Calculated properties

rutile SnO2 (P42/mnm), Ga on Sn's site next to Nb on Sn's site, in its lowest form at each charge; r2SCAN (remark: not checked against measurements); lowest principal value of the elastic dipole (positive if it expands the crystal) (charge 0): -11.8 eV; middle principal value of the elastic dipole (positive if it expands the crystal) (charge 0): -10.2 eV; highest principal value of the elastic dipole (positive if it expands the crystal) (charge 0): -5.0 eV
isolated slab of 6 cation layers cleaved from bulk Fm-3m fluorite CeO$_{2}$ parallel to (100), 2 Cl in place of one O, substitution density 1 per 29 Å² on each surface; r²SCAN+rVV10 (remark: the same calculation in HSE06 missed its lab check; the k-mesh can miss a band edge); ionisation energy (from the bulk band edge, mean of both faces): 9.03 eV
a-InGaZnO (In:Ga:Zn = 3:1:1), O atom (of a hydroxyl; neighbours Zn at 2.10 Å (which has 5 O), In at 2.21 Å (4 O), In at 2.30 Å (6 O); H at 0.968 Å; 0.97 Å from the defect) at interstitial H (charge -1; as a hydroxyl; nearest metals Zn at 2.4 Å, Zn at 2.7 Å, In at 2.7 Å, In at 2.9 Å and In at 2.9 Å); r²SCAN ΔSCF (remark: a learned potential made the glass; metals trap two of the electrons, and in HSE06 such forms are almost never as stable as charge +1; includes a lasting rearrangement of the glass; without the cell's charged background, about 0.2 eV higher per unit of positive charge); core-level O 1s binding-energy shift (relative to its element's mean in the defect-free film): 1.71 eV
polar orthorhombic (Pca21) ZrO2 with La on 6.25% of the cation sites and compensating vacancies on 1.56% of the O sites, (001) film at +3% biaxial strain, one quasi-random Zr30La2O63 cell, lowest unconstrained path found for polarization reversal in 32 formula units; PBEsol (remark: not checked against measurements); switching barrier: 32.6 meV per formula unit